Calculated properties

| compound | system | method | remark | result |
|---|---|---|---|---|
| In-Ga-Zn oxide (amorphous, 5:1:3 metal atomic ratio) | O atom (neighbours Ga at 1.90 Å (which has 5 O), In at 2.09 Å (6 O), In at 2.14 Å (6 O)), defect-free, melt-quenched sample 3, broadened by 1 eV, energy scale aligned to the experimental peak of ZnO | r²SCAN with a full core hole | not checked against measurements; a learned potential made the glass | X-ray absorption cross-section σ at O K-edge peak 1 of 2 1.07 Mb; O K-edge XANES peak height (absolute cross section, 2nd of 2 peaks) 0.58 Mb |
| In-Ga-Zn oxide (amorphous, 1:1:4 metal atomic ratio) | O atom (of a hydroxyl; neighbours Zn at 1.98 Å (which has 4 O), In at 2.06 Å (5 O); H at 0.985 Å; 0.99 Å from the defect) at interstitial H (charge +1; as a hydroxyl; nearest metals Zn at 2.3 Å, Ga at 2.5 Å, Zn at 2.5 Å, In at 2.6 Å and Zn at 2.9 Å), broadening of 1 eV, energy axis shifted so the ZnO peak matches experiment | r²SCAN with a full core hole | not checked against measurements; a learned potential made the glass; includes a lasting rearrangement of the glass | X-ray absorption cross-section σ at O K-edge peak 1 of 2 0.90 Mb; O K-edge XANES peak height (absolute cross section, 2nd of 2 peaks) 1.24 Mb |
| amorphous In-Ga-Zn oxide (In:Ga:Zn = 1:3:2) | O atom (of a hydroxyl; neighbours Ga at 1.99 Å (which has 5 O), Ga at 2.00 Å (4 O), In at 2.44 Å (6 O); H at 0.970 Å; 0.97 Å from the defect) at interstitial H (charge +1; as a hydroxyl; nearest metals Ga at 2.5 Å, Ga at 2.6 Å, In at 2.9 Å, In at 3.3 Å and Zn at 3.5 Å), 1 eV broadening, energy scale calibrated to ZnO's measured peak | r²SCAN with a full core hole | not checked against measurements; a learned potential made the glass | X-ray absorption cross-section σ at O K-edge peak 1 of 2 1.46 Mb; O K-edge XANES peak height (absolute cross section, 2nd of 2 peaks) 0.45 Mb |
| amorphous indium gallium oxide with an atomic In:Ga ratio of 3:1 | O atom (of a hydroxyl; neighbours In at 2.19 Å (which has 6 O), In at 2.29 Å (6 O), In at 2.33 Å (6 O); H at 0.992 Å; 0.99 Å from the defect) at interstitial H (charge +1; as a hydroxyl; nearest metals In at 2.7 Å, In at 2.8 Å, In at 2.8 Å, In at 3.0 Å and In at 3.0 Å), broadening of 1 eV, energy axis shifted so the ZnO peak matches experiment | r²SCAN with half a core hole | not checked against measurements; a learned potential made the glass; includes a lasting rearrangement of the glass | X-ray absorption cross-section σ at O K-edge peak 1 of 2 0.65 Mb; O K-edge XANES peak height (absolute cross section, 2nd of 2 peaks) 1.68 Mb |
| low-density amorphous InGaZnO4 (5.53 g/cm³) | O atom (neighbours Ga at 1.84 Å (which has 3 O), Zn at 1.95 Å (4 O), In at 2.16 Å (6 O); 3.06 Å from the defect) at an O vacancy (charge 0; the missing O was bonded to 1 In, 2 Ga and 1 Zn; nearest metals Ga at 1.7 Å, Zn at 1.8 Å, In at 2.4 Å, Ga at 2.5 Å and Ga at 3.4 Å), broadening of 1 eV, energy axis shifted so the ZnO peak matches experiment | LAK with a full core hole on r²SCAN geometries | not checked against measurements; a learned potential made the glass | X-ray absorption cross-section σ at O K-edge peak 1 of 3 0.67 Mb; O K-edge XANES peak height (absolute cross section, 2nd of 3 peaks) 0.73 Mb; O K-edge absorption cross section at the 3rd of 3 peaks 0.57 Mb |
| amorphous indium gallium oxide with an atomic In:Ga ratio of 1:1 | O atom (neighbours Ga at 1.85 Å (which has 5 O), In at 2.02 Å (6 O), In at 2.22 Å (6 O)), defect-free, melt-quenched sample 2, broadened by 1 eV, energy scale aligned to the experimental peak of ZnO | r²SCAN with half a core hole | not checked against measurements; a learned potential made the glass | X-ray absorption cross-section σ at O K-edge peak 1 of 5 0.75 Mb; O K-edge XANES peak height (absolute cross section, 2nd of 5 peaks) 1.04 Mb; O K-edge absorption cross section at the 3rd of 5 peaks 0.71 Mb; O K-edge XAS intensity at the top of peak 4 of 5 (as a cross section) 0.94 Mb; O K-edge XAS intensity at the top of peak 5 of 5 (as a cross section) 0.48 Mb |
| In-Ga-Zn oxide (amorphous, 10:1:1 metal atomic ratio) | O atom (neighbours In at 2.07 Å (which has 5 O), In at 2.10 Å (6 O), In at 2.10 Å (6 O)), defect-free, melt-quenched sample 2, broadened by 1 eV, energy scale aligned to the experimental peak of ZnO | LAK with a full core hole on r²SCAN geometries | not checked against measurements; a learned potential made the glass | X-ray absorption cross-section σ at O K-edge peak 1 of 2 0.94 Mb; O K-edge XANES peak height (absolute cross section, 2nd of 2 peaks) 0.89 Mb |
| In-Ga-Zn oxide (amorphous, 1:1:2 metal atomic ratio) | O atom (neighbours Ga at 1.82 Å (which has 4 O), Zn at 1.94 Å (4 O), In at 2.10 Å (5 O)), defect-free, melt-quenched sample 2, broadened by 1 eV, energy scale aligned to the experimental peak of ZnO | LAK with a full core hole on r²SCAN geometries | not checked against measurements; a learned potential made the glass | X-ray absorption cross-section σ at O K-edge peak 1 of 3 0.91 Mb; O K-edge XANES peak height (absolute cross section, 2nd of 3 peaks) 0.99 Mb; O K-edge absorption cross section at the 3rd of 3 peaks 0.51 Mb |
| In-Ga-Zn oxide (amorphous, 4:2:3 metal atomic ratio) | O atom (neighbours Ga at 1.85 Å (which has 4 O), Ga at 1.85 Å (4 O), In at 2.21 Å (6 O)), defect-free, melt-quenched sample 2, broadened by 1 eV, energy scale aligned to the experimental peak of ZnO | r²SCAN with a full core hole | not checked against measurements; a learned potential made the glass | X-ray absorption cross-section σ at O K-edge peak 1 of 3 1.03 Mb; O K-edge XANES peak height (absolute cross section, 2nd of 3 peaks) 1.00 Mb; O K-edge absorption cross section at the 3rd of 3 peaks 0.35 Mb |
| amorphous indium zinc oxide with an atomic In:Zn ratio of 1:3 | O atom (neighbours Zn at 1.97 Å (which has 4 O), Zn at 1.99 Å (4 O), Zn at 1.99 Å (4 O), In at 2.16 Å (5 O)), defect-free, melt-quenched sample 1, broadened by 1 eV, energy scale aligned to the experimental peak of ZnO | r²SCAN with half a core hole | not checked against measurements; a learned potential made the glass | X-ray absorption cross-section σ at O K-edge peak 1 of 5 0.81 Mb; O K-edge XANES peak height (absolute cross section, 2nd of 5 peaks) 1.33 Mb; O K-edge absorption cross section at the 3rd of 5 peaks 0.88 Mb; O K-edge XAS intensity at the top of peak 4 of 5 (as a cross section) 0.65 Mb; O K-edge XAS intensity at the top of peak 5 of 5 (as a cross section) 0.42 Mb |
| In-Ga-Zn oxide (amorphous, 1:2:1 metal atomic ratio) | O atom (neighbours Ga at 1.84 Å (which has 4 O), In at 2.14 Å (4 O), In at 2.26 Å (5 O)), defect-free, melt-quenched sample 2, broadened by 1 eV, energy scale aligned to the experimental peak of ZnO | r²SCAN with half a core hole | not checked against measurements; a learned potential made the glass | X-ray absorption cross-section σ at O K-edge peak 1 of 2 0.93 Mb; O K-edge XANES peak height (absolute cross section, 2nd of 2 peaks) 1.27 Mb |
| a-Ga2O3 | O atom (neighbours Ga at 1.86 Å (which has 5 O), Ga at 1.89 Å (4 O), Ga at 1.89 Å (4 O)), defect-free, melt-quenched sample 3, broadened by 1 eV, energy scale aligned to the experimental peak of ZnO | LAK with a full core hole on r²SCAN geometries | not checked against measurements; a learned potential made the glass | X-ray absorption cross-section σ at O K-edge peak 1 of 2 1.16 Mb; O K-edge XANES peak height (absolute cross section, 2nd of 2 peaks) 1.51 Mb |